Ge18SnSi (Cm) / r2SCAN+D3(BJ) (remark: doubtful: it includes the strain energy of another functional's geometry) / excess enthalpy over a mechanical mixture of R3m Ge9Si and R3m Ge9Sn: -0.817 meV atom⁻¹